First-principles data

[r2SCAN] single O atom inserted into amorphous NbN, one cell, highest saddle on the easiest endless route, nearby Nb at 1.97, 2.06, 2.10, 2.35 Å, excluding ZPE (remark: not checked against measurements; a most stable site has a host atom moved to another place, and a lower one may have been missed; for H in metallic glasses such barriers are mostly above the measured ones; a learned potential made the glass): activation energy for diffusion Qd = 2.79 eV
[PBEsol on rescaled r2SCAN geometries] single Cl atom inserted into amorphous Ti35Si22N43, in one cell, at the highest saddle of the easiest endless path, with nearby atoms Ti 2.37, Ti 2.38, N 2.42, N 2.42, Ti 2.44, N 2.49, Ti 2.55 Å away, without zero-point energy (remark: not checked against measurements; a site's energy may be too low, if the glass itself settled; a most stable site has a host atom moved to another place, and a lower one may have been missed; for H in metallic glasses such barriers are mostly above the measured ones; a learned potential made the glass): activation energy for diffusion Qd = 3.81 eV
[PBEsol on rescaled r2SCAN geometries] single C atom inserted into amorphous WN, in one cell, at the highest saddle of the easiest endless path, with nearby atoms W 1.92, N 1.94, W 1.98, W 2.14 Å away, without zero-point energy (remark: not checked against measurements; a cell of the glass isn't fully settled; the settled glass's own saddles weren't calculated, which makes the barrier unsure; a most stable site has a host atom moved to another place, and a lower one may have been missed; for H in metallic glasses such barriers are mostly above the measured ones; a learned potential made the glass): activation energy for diffusion Qd = 3.22 eV
[RPBE on rescaled r2SCAN geometries] single Br atom inserted into amorphous Ta2N, in one cell, at the highest saddle of the easiest endless path, with nearby atoms Ta 2.42, Ta 2.43, Ta 2.56, N 2.66, Ta 2.67, N 2.72, N 2.73, Ta 2.76, Ta 2.95 Å away, without zero-point energy (remark: not checked against measurements; a most stable site has a host atom moved to another place, and a lower one may have been missed; an unconverged hop may be higher; for H in metallic glasses such barriers are mostly above the measured ones; a learned potential made the glass): activation energy for diffusion Qd = 4.21 eV
[r2SCAN] an extra Cl atom in amorphous Ta50N32O18, in one cell, at the highest saddle of the easiest endless path, with nearby atoms Ta 2.32, Ta 2.43, N 2.53, N 2.54, Ta 2.68, Ta 2.78 Å away, without zero-point energy (remark: not checked against measurements; a most stable site has a host atom moved to another place, and a lower one may have been missed; for H in metallic glasses such barriers are mostly above the measured ones; a learned potential made the glass): activation energy for diffusion Qd = 4.66 eV
[r2SCAN] single Ar atom inserted into amorphous Ta36Si14N50, no ZPVE, mean of per-cell values (remark: not checked against measurements; one hop may have a higher saddle; the glass itself settled at a site, which makes this unsure; the chain of hops may not join up in DFT; leaves out a cell with no converged saddle; for H in metallic glasses such barriers are mostly above the measured ones; a learned potential made the glass): activation energy for diffusion Qd = 4.98 eV
[RPBE on rescaled r2SCAN geometries] single B atom inserted into amorphous Ta36Si14N50, no ZPVE, mean of per-cell values (remark: not checked against measurements; the glass itself settled at a site, which makes this unsure; the glass itself settled at a saddle, which makes this unsure; a most stable site has a host atom moved to another place, and a lower one may have been missed; for H in metallic glasses such barriers are mostly above the measured ones; a learned potential made the glass): activation energy for diffusion Qd = 2.55 eV
[RPBE on rescaled r2SCAN geometries] single S atom inserted into amorphous Ta2N, in one cell, at the highest saddle of the easiest endless path, with nearby atoms Ta 2.25, Ta 2.34, Ta 2.38, Ta 2.44, Ta 2.53, Ta 2.78 Å away, without zero-point energy (remark: not checked against measurements; a most stable site has a host atom moved to another place, and a lower one may have been missed; an unconverged hop may be higher; for H in metallic glasses such barriers are mostly above the measured ones; a learned potential made the glass): activation energy for diffusion Qd = 3.22 eV
[r2SCAN] an extra O atom in amorphous ZrB2, in one cell, at the highest saddle of the easiest endless path, with nearby atoms B 1.49, Zr 2.08, Zr 2.11, Zr 2.15 Å away, without zero-point energy (remark: not checked against measurements; a most stable site has a host atom moved to another place, and a lower one may have been missed; for H in metallic glasses such barriers are mostly above the measured ones; a learned potential made the glass): activation energy for diffusion Qd = 2.93 eV
[r2SCAN] single S atom inserted into amorphous Ta4N5, no ZPVE, mean of per-cell values (remark: not checked against measurements; a most stable site has a host atom moved to another place, and a lower one may have been missed; a site's energy may be too low, if the glass itself settled; leaves out a cell with no converged saddle; for H in metallic glasses such barriers are mostly above the measured ones; a learned potential made the glass): activation energy for diffusion Qd = 4.43 eV
[r2SCAN] single Ar atom inserted into amorphous Ti35Si22N43, no ZPVE, mean of per-cell values (remark: not checked against measurements; a most stable site has a host atom moved to another place, and a lower one may have been missed; leaves out a cell with no converged saddle; for H in metallic glasses such barriers are mostly above the measured ones; a learned potential made the glass): activation energy for diffusion Qd = 4.60 eV
[r2SCAN] single C atom inserted into amorphous Ti35Al15N50, no ZPVE, mean of per-cell values (remark: not checked against measurements; the glass itself settled at a saddle, which makes this unsure; a most stable site has a host atom moved to another place, and a lower one may have been missed; a site's energy may be too low, if the glass itself settled; an unconverged hop may be higher; the glass itself settled at a site, which makes this unsure; for H in metallic glasses such barriers are mostly above the measured ones; a learned potential made the glass): activation energy for diffusion Qd = 3.51 eV
[RPBE on rescaled r2SCAN geometries] single S atom inserted into amorphous Ti35Al15N50, in one cell, at the highest saddle of the easiest endless path, with nearby atoms Al 2.25, Al 2.33, Ti 2.34, Ti 2.58, Ti 2.79 Å away, without zero-point energy (remark: not checked against measurements; the glass itself settled at a site, which makes this unsure; a site's energy may be too low, if the glass itself settled; a most stable site has a host atom moved to another place, and a lower one may have been missed; one hop may have a higher saddle; for H in metallic glasses such barriers are mostly above the measured ones; a learned potential made the glass): activation energy for diffusion Qd = 3.62 eV
[r2SCAN] single B atom inserted into amorphous Ta4N5, in one cell, at the highest saddle of the easiest endless path, with nearby atoms N 1.44, N 1.55, Ta 2.41, Ta 2.47, Ta 2.71 Å away, without zero-point energy (remark: not checked against measurements; a most stable site has a host atom moved to another place, and a lower one may have been missed; for H in metallic glasses such barriers are mostly above the measured ones; a learned potential made the glass): activation energy for diffusion Qd = 2.50 eV
[r2SCAN] single N atom inserted into amorphous W4N, one cell, highest saddle on the easiest endless route, nearby W at 1.91, 1.96, 2.03, 2.17 Å, excluding ZPE (remark: not checked against measurements; the glass itself settled at a site, which makes this unsure; the glass itself settled at a saddle, which makes this unsure; exchange with the host's own atoms wasn't searched, and may be easier; for H in metallic glasses such barriers are mostly above the measured ones; a learned potential made the glass): activation energy for diffusion Qd = 2.30 eV
[RPBE on rescaled r2SCAN geometries] single O atom inserted into amorphous TaB2, in one cell, at the highest saddle of the easiest endless path, with nearby atoms Ta 1.98, Ta 2.00, Ta 2.04, B 2.07, B 2.10 Å away, without zero-point energy (remark: not checked against measurements; a saddle's energy may be too low, if the glass itself settled; a most stable site has a host atom moved to another place, and a lower one may have been missed; for H in metallic glasses such barriers are mostly above the measured ones; a learned potential made the glass): activation energy for diffusion Qd = 2.58 eV